First-principles data

| Formula | Symmetry | Theory | Remark | Formation energy [eV per atom] |
|---|---|---|---|---|
| C$_{16}$H$_4$F$_6$P$_2$Se$_2$ | P$\bar{1}$ | DFT-LDA | doubtful: it includes the strain energy of another functional's geometry | -0.3 |